DFT results

Formula; Symmetry; Case; Method; Remark; Result
Cu4TiTe4; I-42m; uniaxial [110] strain of -0.75%; PET-MAD-S 1.6 (machine-learned potential); -; volume 23.8 Å³ per atom
Ti3InC2; P6_3/mmc; -; r²SCAN; -; volume 13.4 Å³ per atom
K2CdSnS4; I-42m; (110) biaxial strain, ε = +0.5%; r²SCAN; -; volume 25.9 Å³ per atom
Cd2SiO4 (cadmium orthosilicate); I-42d; at the lattice parameters of Zn2SiO4; HSE; -; computed band gap 3.54 eV
Ti3MoSi2; Fmm2; -; r²SCAN; -; "density 5.442 g/cm³; mean distance to the nearest neighbour 2.552 Å; lattice constant a 4.952 Å; lattice constant b 8.433 Å; lattice constant c 8.644 Å; mean distance from Ti to its 15 nearest neighbours 2.953 Å"
In3Al2P2Sb3; R3m; -; HSE; -; lowest optical phonon at the zone centre (negative if imaginary) 29.12 cm⁻¹
LiTeO3F; C2/m; -; SevenNet-l3i5+D3(BJ) (machine-learned potential); doubtful: it relaxed to a cell whose proportions differ from the given one's by over 8%; formation energy -1.38 eV per atom
Tl2MoCl6; Fm-3m; -; HSE; -; largest spin moment on one atom 1.794 μB
Ru3ZnSiGe; I4/mmm; -; GGA-PBEsol; -; bulk modulus 231 GPa
TaV2Mo5; I4/mmm; -; r²SCAN; -; formation energy -0.11 eV per atom
KInF2Cl2; P4/mmm; -; RS-DDH; -; "computed smallest direct gap 6.929 eV; median energy of the optical transitions 13.84 eV"
Ga3SiCN3; Pm; -; SCAN+rVV10; -; formation energy -0.62 eV per atom
SnGeO4; I-4m2; (001) biaxial strain, ε = -0.8%; rigid-ion Morse (force field); -; volume 11.6 Å³ per atom
Ta3Tl; P4/mmm; P = 1.5 GPa; r2SCAN+rVV10+SOC; -; "density of states within about 0.2 eV of the Fermi level 0.498 states/eV per atom; mean Fermi velocity 3.772 10⁵ m/s"
MgGa2SnN4; I-42m; -; PET-OMAD-S (machine-learned potential); -; bulk modulus 151 GPa
Mg3PtAl3Si2; P-62m; -; PET-OMat-S (machine-learned potential); -; "shear modulus (Hill average) 40.84 GPa; Young's modulus (Hill average) 105.2 GPa; elastic constant C11 138.3 GPa; elastic constant C12 54.29 GPa; elastic constant C13 57.14 GPa; elastic constant C33 130.4 GPa"